monoclinic F₁₁Zr₃ [C2] was studied in r2SCAN meta-GGA, where its calculated band gap equals 0.37 eV.
Within HSE06 hybrid DFT, monoclinic Na₂O₂Sn [C2/c] is found to have a calculated band gap of 2.79 eV.
Within HSE06 hybrid DFT, cubic AuCu₃I₄ [P-43m] is found to have a calculated band gap of 2.01 eV.
Within DD-r2SCANH with spin-orbit coupling, BaSrTi2O6 [P63/mmc] is found to have a calculated band gap of 3.81 eV. Measurements on Ba0.5Sr0.5TiO3 (alloy, Pm-3m) find an optical gap of 3.2 eV (film, spin-coated at 8000 rpm on Si, annealed at 850 C, Tauc plot from reflectance).
cubic Br₇Cl₂Li₉ [Fm-3m] was studied in HSE06 hybrid DFT, where its calculated band gap equals 6.37 eV.
Within HSE06 hybrid DFT, tetragonal Cu₂Te₄ZnZr [P-42m] is found to have a calculated band gap of 2.02 eV.
rhombohedral F₃RbSn [R3c] was studied in DD-r2SCANH with spin-orbit coupling, where its calculated band gap equals 6.96 eV.
Within r2SCAN+rVV10, BaCaTe2 [R-3m] is found to have a calculated band gap of 1.77 eV.
cubic Li₃NaO₁₂Ta₄ [Im-3] was studied in r2SCAN+rVV10, where its calculated band gap equals 3.66 eV.
tetragonal Cu₆Sb [P4/mmm] was studied in r2SCAN meta-GGA, where its calculated band gap equals 0.00 eV.
orthorhombic Cu₃Se₂TaTe₂ [Cmm2] was studied in HSE06 hybrid DFT, where its calculated band gap equals 1.88 eV.
monoclinic BN₂Rb₃ [C2/c] was studied in HSE06 hybrid DFT, where its calculated band gap equals 2.62 eV.
orthorhombic ClISn [Pnma] was studied in HSE06 hybrid DFT, where its calculated band gap equals 3.15 eV.
Within HSE06 hybrid DFT, 2H-BaNiO3 [P63/mmc] is found to have a calculated band gap of 3.25 eV.
Cs3Sn2Br9 [P3m1] was studied in DD-r2SCANH with spin-orbit coupling, where its calculated band gap equals 1.72 eV.
ZrCuSiAs-type AsLaMnO [P4/nmm] was studied in HSE06 hybrid DFT, where its calculated band gap equals 1.74 eV. In the lab, AsLaMnO (P4/nmm) shows a band gap of 1.0 eV (approximate).
Within r2SCAN+rVV10, orthorhombic Cr₂CsNS₂ [Pmm2] is found to have a calculated band gap of 0.35 eV.
Within HSE06 hybrid DFT, orthorhombic BiK [Cmcm] is found to have a calculated band gap of 0.00 eV.
Within r2SCAN meta-GGA, orthorhombic NiReRu₂ [Cmcm] is found to have a calculated band gap of 0.00 eV.
rhombohedral AgLiSn₂Te₃ [R3m] was studied in HSE06 hybrid DFT, where its calculated band gap equals 0.84 eV.
CuAu-ordered CuInS₂ was studied in HSE06 hybrid DFT, where its calculated band gap equals 1.12 eV. Experiment gives CuInS2 (chalcopyrite, I-42d) a band gap of 1.53 eV (300 K).
orthorhombic B₂BaSe₄ [Cccm] was studied in r2SCAN+rVV10, where its calculated band gap equals 1.88 eV.
monoclinic AuCl₂Cu [C2/c] was studied in HSE06 hybrid DFT, where its calculated band gap equals 2.49 eV.
Within r2SCAN meta-GGA, hexagonal CuNiSn₂ [P6₃/mmc] (no spin) is found to have a calculated band gap of 0.00 eV.
Within HSE06 hybrid DFT, KSbTe [P4/nmm] is found to have a calculated band gap of 0.00 eV.
Within HSE06 hybrid DFT, stannite Cu₂HgSiTe₄ is found to have a calculated band gap of 0.85 eV.
Within r2SCAN meta-GGA, CaY5Cu2Zn2 [P4/mmm] is found to have a calculated band gap of 0.00 eV.
rhombohedral CsF₃ [R-3m] was studied in DD-RSH-CAM with spin-orbit coupling, where its calculated band gap equals 6.64 eV.
monoclinic Ca₂O₆Rb₂Te [C2/m] was studied in HSE06 hybrid DFT, where its calculated band gap equals 4.39 eV.
LuMoC2 [Pnma] was studied in r2SCAN meta-GGA, where its calculated band gap equals 0.00 eV.
orthorhombic ClOSc [Pmmn] was studied in DD-r2SCANH, where its calculated band gap equals 7.45 eV.
Within HSE06 hybrid DFT, trigonal Ca₂F₂O [P-3m1] is found to have a calculated band gap of 6.70 eV.